{"compound": "lithium hexafluorotitanate", "space_group": "Fm3̄m, #225", "method": "r2SCAN meta-GGA", "remark": "doubtful", "harmonic average of the effective mass of holes over crystal directions [m₀]": 3.058}
{"compound": "Bi3GaSe6", "space_group": "R3m", "method": "r²SCAN+D3(BJ)", "crystal density [g/cm³]": 7.184, "mean distance to the closest neighbouring atom [Å]": 2.802, "unit cell dimension a [Å]": 4.025, "unit-cell parameter c [Å]": 57.84, "average Ga-site bond length (6 nearest neighbors) [Å]": 2.718}
{"compound": "Rb₄HCl₃", "space_group": "Cmmm, #65", "system": "at 8 GPa", "method": "PBEsol+D3(BJ)", "computed minimum direct band gap [eV]": 4.025}
{"compound": "CrSnO₂", "space_group": "P6₃/mmc, #194", "method": "r2SCAN meta-GGA", "unit cell dimension a [Å]": 3.058, "unit-cell parameter c [Å]": 13.09, "crystal density [g/cm³]": 6.348, "mean distance to the closest neighbouring atom [Å]": 2.088}
{"compound": "CsRbTe", "space_group": "F4̄3m, #216", "method": "B3PW91", "computed energy gap [eV]": 3.06}
{"compound": "Ag2InGaTe4", "space_group": "I-4", "system": "at 8 GPa", "method": "r2SCAN meta-GGA", "remark": "without LO-TO splitting", "ω_max(Γ) [cm-1]": 238}
{"compound": "perovskite potassium tantalate", "system": "-2% [111] uniaxial strain", "method": "PET-OMAD-S (machine-learned potential)", "energy relative to the unstrained structure [meV/atom]": 3.882, "uniaxial normal stress (compression negative) [GPa]": -4.932}
{"compound": "ZrNiSi", "space_group": "P6̄2m, #189", "method": "HSE06 hybrid DFT", "remark": "doubtful: it includes the strain energy of another functional's geometry", "formation energy per atom [eV/atom]": -0.89}
{"compound": "Hf2MnAu", "space_group": "P4/mmm", "method": "TPSS", "DOS within ~0.2 eV of E_F [states/eV per atom]": 0.725, "average band velocity magnitude at E_F [10⁵ m/s]": 3.886}
{"compound": "NbFeNiSi₂", "space_group": "I4̄m2, #119", "system": "lattice fixed to that of ZrFeNiSi₂", "method": "DFT (PBEsol)", "computed energy gap [eV]": 0.00}
{"compound": "Pt₅Se₆Te₄", "space_group": "P3m1, #156", "system": "+0.75% [112̄0] uniaxial strain", "method": "r²SCAN+D3(BJ)", "lowest optical phonon frequency at Γ (imaginary shown as negative) [cm-1]": 21.96}
{"compound": "MoMnFeAl", "space_group": "P4mm", "method": "SevenNet-0 (machine-learned potential)", "V/N [Å3/atom]": 12.8}
{"compound": "TiWRhAl₃", "space_group": "Amm2, #38", "method": "r²SCAN+SOC", "DOS within ~0.2 eV of E_F [states/eV per atom]": 0.546}
{"compound": "WNi₂Al", "space_group": "P6₃/mmc, #194", "method": "DFT-LDA", "DOS within ~0.2 eV of E_F [states/eV per atom]": 0.741}
{"compound": "Mn₃Pd₂PtNi₆", "space_group": "C2/m, #12", "method": "r²SCAN+rVV10", "V/N [Å3/atom]": 12.4}
{"compound": "Mg₂SeS", "space_group": "P3m1, #156", "system": "periodic 3/3 multilayer", "method": "PET-OMAD-S (machine-learned potential)", "V/N [Å3/atom]": 24.3}